Calculated properties

Within HSE06 on r2SCAN geometries, an O atom (bonded to 2 Ga and 2 Zn; 3.07 Å from the defect) at an O vacancy (charge 0; the missing O was bonded to 2 Ga and 2 Zn; nearest metals Ga at 1.5 Å, Zn at 1.6 Å, Zn at 2.3 Å, Ga at 2.7 Å and Ga at 3.5 Å) in amorphous 1:3:6 indium-gallium-zinc oxide (remark: such values missed their lab check; a learned potential made the glass) is found to have a ¹⁷O quadrupole coupling C_Q (eQV_zz/h) of -2.04 MHz.
Within HSE06 on r2SCAN geometries, an O atom (bonded to 3 Ga at 1.84 to 2.00 Å) (the lower in coupling of 2 such) in am-Ga2O3 (pristine, quenched model 8) (remark: such values missed their lab check; a learned potential made the glass; the sign means little, as η is near 1) is found to have a ¹⁷O quadrupole coupling C_Q (eQV_zz/h) of 5.44 MHz.
An O atom (bonded to 1 In and 3 Zn at 1.93 to 2.29 Å) (the higher in coupling of 2 such) in amorphous indium zinc oxide with an atomic In:Zn ratio of 1:5 (pristine, quenched model 3) was studied in HSE06 on r2SCAN geometries (remark: such values missed their lab check; a learned potential made the glass), where its ¹⁷O quadrupole coupling C_Q (eQV_zz/h) equals 2.16 MHz.
Within HSE06 on r2SCAN geometries, an O atom (bonded to 1 In and 3 Zn at 1.96 to 2.09 Å) in amorphous indium zinc oxide with an atomic In:Zn ratio of 1:2 (pristine, quenched model 7) (remark: such values missed their lab check; a learned potential made the glass) is found to have a ¹⁷O quadrupole coupling C_Q (eQV_zz/h) of -1.78 MHz.